formula & symmetry & case & functional & remark & formation energy from the elements [eV atom⁻¹] & lab value \\
\hline
hexagonal Cs3NbAl2C3 & P-62m, No. 189 & - & GGA-PBE & - & 0.51 & - \\
monoclinic Na2GaAlO4 & C2/m, No. 12 & - & rSCAN & - & -2.47 & - \\
trigonal LiNiGaCl6 & P-31c, No. 163 & - & GGA-PBEsol & not the ground state & -1.04 & - \\
orthorhombic Pb2ZrTiO6 & Pmm2, No. 25 & - & r²SCAN & doubtful: it includes the strain energy of another functional's geometry & -2.66 & - \\
LuScGa2O6 & P-3m1 & - & SevenNet-l3i5 (machine-learned potential) & - & -2.73 & - \\
PdFePtNi & Pmmm & - & GGA-PBE & - & -0.14 & - \\
rhombohedral BiPFe2O6 & R3m, No. 160 & spins ferromagnetic & GGA-PBEsol & - & -1.29 & - \\
monoclinic ZnTiO3 & C2/m, No. 12 & - & GGA-PBE & doubtful: it includes the strain energy of another functional's geometry & -2.28 & ZnTiO3 (R-3): formation enthalpy -309.1 kcal/mol (298 K) \\
In2S3 & I41/amd & - & PET-MAD-S 1.6 (machine-learned potential) & - & -0.79 & formation enthalpy -85 kcal/mol (298 K) \\
ZrGeO4 & P-4m2 & - & LDA & - & -2.71 & - \\
ThP2C & R-3m & - & MACE-MPA-0 (machine-learned potential) & - & -0.17 & - \\
hexagonal Ag2PbSi & P6_3/mmc, No. 194 & - & revPBE & - & 0.55 & - \\
tetragonal RuCo4Si10 & I4/mmm, No. 139 & - & MACE-MPA-0 (machine-learned potential) & - & -0.45 & - \\
trigonal TiSi3C4 & P3m1, No. 156 & - & GGA-PBEsol & - & -0.18 & - \\
tetragonal HgBrI & P-4m2, No. 115 & - & PBE+D3(BJ) & - & -0.60 & - \\
tetragonal La2NiZnSb4 & P-4m2, No. 115 & - & AM05 & doubtful: it includes the strain energy of another functional's geometry & -0.74 & - \\